First-principles data

With r²SCAN-D4//ωB97X-D3(BJ), we obtain for the gas-phase dissociative ionization e⁻ + La(iPr-fmd) → La + iPr-fmd⁺ (rearranged) + 2 e⁻ (iPr-fmd: N,N'-diisopropylformamidinato) (remark: not checked against measurements; a ground state's spin is unsure; an atom's spin-orbit lowering may be too small) a thermochemical threshold energy at 0 K of 9.73 eV.
With CCSD(T)//ωB97X-D3(BJ), we obtain for electron-impact dissociative attachment of SiH3Br gas forming SiH2Br and H⁻ (remark: not checked against measurements) a thermochemical threshold energy at 0 K of 3.15 eV.